Calculated properties

Compound; Case; Functional; Mean Bader charge on Zr atoms [e]; Mean Bader charge on O atoms [e]; Mean Bader charge on N atoms [e]; Mean Bader charge on Cl atoms [e]
antipolar orthorhombic (Pbca) ZrO2 with N on 1.56% of the anion sites and Cl on 1.56% of the anion sites; stress-free, Zr32O62NCl cell; r²SCAN+rVV10; 2.68; -1.34; -1.65; -0.70